* Pb3Cd2SeTe4 (space group R-3m), (11-20) surface, 8.8 Å film: PBEsol surface energy σ 0.3 J m⁻²
* CrN (space group P-6m2), (11-20) surface, 5.3 Å film: PBEsol (remark: doubtful) avg. NN distance r_NN 1.911 Å, distance between the top and bottom atomic planes of the slab 3.906 Å, shortest interatomic contact 1.872 Å
* NbMoN2 (space group P-6m2), Ti substituting for Mo, 1 in 9: r2SCAN+rVV10 ΔE_sub -4.4 eV
* HfTiCl8 (space group P2): PBE+D3(BJ) mean high-frequency relative permittivity 3.540
* MgHgS2 (11-20) (space group R3m), 4.1-Å-thick slab: LDA IP 6.3 eV
* InN (11-20), 5.4-Å-thick slab: r2SCAN IP 5.3 eV
* MoTaS4 (space group P-6m2), neutral Cu interstitial, 24-atom cell: rev-vdW-DF2 electronic DOS in a window of about ±0.4 eV centered on the Fermi energy 0.258 states/eV per atom
* WMo3Se2Te6 (space group Pm), Te_Se[0] center (next to 1 Mo and 2 W), simulation box of 24 atoms: HSE06@PBE calculated largest gap near E_F 1.128 eV, calculated E_gap (HOMO-LUMO) 1.128 eV
* AlAs, V_Al[0] center, simulation box of 32 atoms: PBE (remark: doubtful: the moment doesn't fit the electron count, so bands are partly filled on this k-mesh) calculated largest gap near E_F 1.169 eV, calculated E_gap (HOMO-LUMO) 0.000 eV [experimental value: undoped AlAs (cubic, F-43m): band gap 2.16 eV (indirect)]
* HfTi2NbN4 (space group P3m1), Bi substituting for Ti (site 1 of 2), 1 in 8: PBE electronic DOS in a window of about ±0.4 eV centered on the Fermi energy 0.411 states/eV per atom
* TiTaRu2 (space group P4/mmm), (110) surface, 4.3 Å film: PBEsol workfunction 4.4 eV
* 3C-SiC: PET-MAD-S 1.6 (machine-learned potential) highest phonon frequency at q = 0 for the cell used in the calculation 807.8 cm^-1
* NbWAl6 (space group P4/mmm), neutral Nb vacancy, 32-atom cell, from the pure elements: PBEsol formation energy E_f 2.3 eV
* LuScSi2O7 (space group C2), V_O[0] center (site 3 of 4), 33-site supercell, all Δμ = 0 relative to the elemental phases: r2SCAN (remark: doubtful: it includes the strain energy of another functional's geometry) formation energy E_f 5.8 eV
* Co2ZrSi2 (space group I4/mmm): PBEsol electronic DOS in a window of about ±0.4 eV centered on the Fermi energy 0.565 states/eV per atom
* 3R-MoSe2, 2D slab, layer count 1: LDA CBM depth below vacuum 4.0 eV